Computed values

Formula  Symmetry  System  Theory  Result
Ni₃In  Pm3̄m, No. 221  Cd replacing In (Cd_In), 1 in 8  r2SCAN meta-GGA  electronic density of states near the Fermi level (within about 0.4 eV) 0.784 states/eV per atom; electron spin polarization in an energy window around E_F -51.84 %; cell spin magnetic moment 7.502 μ_B; largest local spin magnetic moment μ_spin 0.370 μ_B
AgSCO3F3  R-3  sheet, 2 layers  PBEsol+D3(BJ)  harmonic mean of the directional hole effective masses 1.609 m₀